DFT results

TiPt₂Cu (P4/mmm), (101) surface plane by r2SCAN+rVV10 → E_vac − EF 4.46 eV
CaSiO₃-walstromite by hybrid DFT (HSE06) → calculated smallest valence-to-conduction band separation at the same k-point 6.60 eV